DFT results

[LDA] Ru2IrAg (Pmmm): DOS near EF (about ±0.2 eV) = 1.094 states/eV per atom, average vF = 3.630 10⁵ m/s
[GFN1-xTB (tight binding)] 3R-NbSe2 (remark: doubtful: it relaxed to a cell whose proportions differ from the given one's by over 8%): DOS near EF (about ±0.2 eV) = 1.500 states/eV per atom, average vF = 1.226 10⁵ m/s
[HSE06] MoPt2-type VNi2, (001) plane strained biaxially by -0.8%: DOS near EF (about ±0.2 eV) = 0.580 states/eV per atom, average vF = 5.141 10⁵ m/s, E_strain = 1.852 meV atom⁻¹, ⟨σ∥⟩ (tension positive) = -3.500 GPa
[optB86b-vdW] TaIrPtNi (I-4m2, No. 119): DOS near EF (about ±0.2 eV) = 0.735 states/eV per atom, average vF = 3.354 10⁵ m/s
[r²SCAN] MoNi4 (I4/m): DOS near EF (about ±0.2 eV) = 0.984 states/eV per atom, directionally averaged bare plasma frequency = 3.255 eV, free-carrier plasma energy in the ab plane = 2.946 eV, ωp ∥ c = 3.799 eV, directionally averaged resistivity–mean free path product = 10.89 10⁻¹⁶ Ω m², (ρλ)_ab = 12.34 10⁻¹⁶ Ω m²
[PBEsol] V2PdSi2 (Immm): DOS near EF (about ±0.2 eV) = 0.694 states/eV per atom, isotropic shear modulus μ (Hill approximation) = 76.20 GPa, E_Hill = 202.1 GPa, Poisson's ratio from the Hill-averaged bulk and shear moduli = 0.326, polycrystalline longitudinal sound velocity = 6.724 km s⁻¹, transverse elastic wave velocity in the polycrystal = 3.417 km s⁻¹
[r2SCAN+rVV10] Ca2RuNiGe2 (P-4m2): DOS near EF (about ±0.2 eV) = 0.563 states/eV per atom
[r2SCAN+SOC] Ta3VRh4 (I4/mmm, No. 139): DOS near EF (about ±0.2 eV) = 0.846 states/eV per atom
[r2SCAN-L] CrTiCoSi (F-43m, No. 216), fixed CrMnCoSi cell: DOS near EF (about ±0.2 eV) = 1.016 states/eV per atom, average vF = 1.358 10⁵ m/s, spin polarization near EF = -97.27 %, largest local magnetic moment (spin contribution) = 0.850 μB
[HSE06] BaNi2Al2 (C2/m, No. 12), fixed BaNi2Ga2 cell: DOS near EF (about ±0.2 eV) = 0.469 states/eV per atom
[HSE06] VSi2 (Fddd, No. 70): DOS near EF (about ±0.2 eV) = 0.270 states/eV per atom
[LDA] ZrRh2Li (P4/mmm, No. 123): DOS near EF (about ±0.2 eV) = 0.440 states/eV per atom, average vF = 5.163 10⁵ m/s
[vdW-DF3-opt2] YCuIn5 (P4/mmm, No. 123): DOS near EF (about ±0.2 eV) = 0.452 states/eV per atom
[PBEsol] LiCo2P2 (I4/mmm, No. 139), fixed MgCo2P2 cell: DOS near EF (about ±0.2 eV) = 0.596 states/eV per atom
[HSE06] CaLaCu (Cmcm, No. 63), fixed CaLaNi cell: DOS near EF (about ±0.2 eV) = 0.801 states/eV per atom
[r²SCAN] SiWO5 (Amm2, No. 38): DOS near EF (about ±0.2 eV) = 0.147 states/eV per atom
[SOGGA11] WNbGeSi3 (Cm, No. 8): DOS near EF (about ±0.2 eV) = 0.273 states/eV per atom
[HSE06] Ta3Nb5Pt2 (Amm2, No. 38): DOS near EF (about ±0.2 eV) = 0.851 states/eV per atom
[SOGGA] Mo3In (P4/mmm), on the lattice of Ta3In: DOS near EF (about ±0.2 eV) = 0.712 states/eV per atom, average vF = 3.087 10⁵ m/s
[LDA] AgCu2AlS4 (I-42m, No. 121): DOS near EF (about ±0.2 eV) = 0.731 states/eV per atom
[HISS] Z-phase TaCrN (P4/nmm, No. 129), (100) plane strained biaxially by +0.5%: DOS near EF (about ±0.2 eV) = 0.265 states/eV per atom, E_strain = 1.132 meV atom⁻¹, ⟨σ∥⟩ (tension positive) = 3.308 GPa
[HSE06] NiCu2Al (P4/mmm, No. 123): DOS near EF (about ±0.2 eV) = 0.321 states/eV per atom, average vF = 8.079 10⁵ m/s
[PBEsol] Rb2CrBr4 (I4/mmm, No. 139): DOS near EF (about ±0.2 eV) = 0.126 states/eV per atom, spin polarization near EF = 100 %, isotropic shear modulus μ (Hill approximation) = 7.99 GPa, E_Hill = 21.12 GPa, C11 = 39.59 GPa, C12 = 10.78 GPa
[rVV10] LaTi2Ga2 (I4/mmm, No. 139), fixed LaSc2Ga2 cell: DOS near EF (about ±0.2 eV) = 1.073 states/eV per atom, spin polarization near EF = 16.05 %, largest local magnetic moment (spin contribution) = 0.725 μB
[HSE06] Y3GeTe2 (P-3m1): DOS near EF (about ±0.2 eV) = 0.298 states/eV per atom
[PBEsol] PtPd3 (Pmm2, No. 25): DOS near EF (about ±0.2 eV) = 2.175 states/eV per atom, average vF = 2.231 10⁵ m/s, directionally averaged bare plasma frequency = 5.839 eV, directionally averaged resistivity–mean free path product = 4.865 10⁻¹⁶ Ω m²
[LDA] Al7In (Fm-3m, No. 225): DOS near EF (about ±0.2 eV) = 0.418 states/eV per atom
[r2SCAN-L] HgSbP (Cm, No. 8), +1.6% uniaxial deformation along [010], cell otherwise fixed: DOS near EF (about ±0.2 eV) = 0.074 states/eV per atom
[r²SCAN] Si2CGe (P-4m2), -1.5% uniaxial strain along [100], other dimensions held: DOS near EF (about ±0.2 eV) = 0.054 states/eV per atom, E_strain = 2.796 meV atom⁻¹, uniaxial stress σ (positive in tension) = -3.779 GPa
[r2SCAN+rVV10] AgInSn (Ima2): DOS near EF (about ±0.2 eV) = 0.387 states/eV per atom
[AM05] RuRhGaGe (F-43m, No. 216): DOS near EF (about ±0.2 eV) = 0.268 states/eV per atom, average vF = 3.877 10⁵ m/s, directionally averaged bare plasma frequency = 3.901 eV, directionally averaged resistivity–mean free path product = 21.91 10⁻¹⁶ Ω m²
[HSE06] Sc2PdSi2 (P4/mbm, No. 127): DOS near EF (about ±0.2 eV) = 0.382 states/eV per atom